formula  system  theory  remark  shortest V-Cu distance from the solute [Å]  shortest V-Ta distance from the solute [Å]  Bader charge on the V solute atom [e]  Hirshfeld magnetic moment on the V solute atom [Bohr magnetons]  Voronoi volume of the V solute [Å^3]
V solute at the Cu(111)∥bcc-Ta(110) CSL interface  preferred site, one solute per 0.78 nm², interface cell of 14:10 surface cells, relative rotation 10.2°, strain applied to Ta 3.1% and -2.7%  r²SCAN  an idealized interface, with no sites tried inside the Ta  2.53  2.58  0.79  1.77  13.6